Ba3Sb (space group Pnma) was studied in r2SCAN+rVV10, where its G-modulus equals 9.8 GPa, its Young's modulus E equals 24.5 GPa, its negative ratio of transverse to axial strain equals 0.24, its crystal density equals 4.57 g cm⁻³, its bulk modulus (K) equals 15.3 GPa and its elastic anisotropy (universal index) equals 0.55.
Sc4AuSnC2 (space group P-6m2) was studied in DFT (r2SCAN), where its site-projected magnetic moment of Au equals 0.03 Bohr magnetons.
IrAuSb4 (space group P21/c) was studied in hybrid DFT (HSE06), where its theoretical E_gap equals 0.00 eV.
Within r2SCAN+rVV10, Nb3SbTe3 (space group P63/m) is found to have an elastic constant C11 of 107 GPa, an elastic constant C12 of 41.2 GPa, an elastic constant C13 of 57.4 GPa, an elastic constant C33 of 126 GPa and an elastic constant C44 of 63.6 GPa.
Within DFT (r2SCAN), ZrTa2Ga4 (space group I4/mmm) is found to have an EFG Vzz (Zr) of 7.07 ×10²¹ V/m², an EFG asymmetry (Zr) of 0.00, a Zr quadrupolar coupling magnitude of 30.1 MHz, a highest nuclear quadrupole resonance frequency of zirconium of 9.02 MHz, an EFG Vzz (Ta) of -26.6 ×10²¹ V/m² and an EFG asymmetry (Ta) of 0.00.
Ta6MnGa2 (space group P-62m) was studied in DFT (r2SCAN), where its magnetic moment per atom equals 0.00 μ_B/atom.
Within r2SCAN+U, SrLaMnWO6 (space group I-4) is found to have a per-atom electron population of the occupied W(5d) states of 3.3, an occupied W 5d band center relative to the valence band maximum of -5.48 eV, a per-atom electron population of the occupied O(2p) states of 5.0 and an occupied O 2p band center relative to the valence band maximum of -4.54 eV.
Ca6Au5Sn (space group Immm) was studied in DFT (r2SCAN), where its EFG Vzz (Sn) equals -10.2 ×10²¹ V/m² and its EFG asymmetry (Sn) equals 0.35.
Within r2SCAN+rVV10, GeVTe4 (space group Cmc21) is found to have an EFG Vzz (Ge) of -10.6 ×10²¹ V/m², an EFG asymmetry (Ge) of 0.29, a Ge quadrupolar coupling magnitude of 50.3 MHz, a highest nuclear quadrupole resonance frequency of germanium of 8.33 MHz, an EFG Vzz (V) of 3.25 ×10²¹ V/m² and an EFG asymmetry (V) of 0.31.
Ti4W2Ga3C3 (space group C2/c) was studied in DFT (r2SCAN), where its heat of formation equals -0.66 eV per atom.
Within DFT (r2SCAN), V2MoRh (space group P4/mmm) is found to have an ε″ (interband, 3 eV) of 24 and an ε″ (interband, 5 eV) of 11.
Within DFT (r2SCAN), Y3AsSe2 (space group Immm) is found to have a minimum Y–As interatomic distance of 2.83 Å and a minimum Y–Se interatomic distance of 2.89 Å.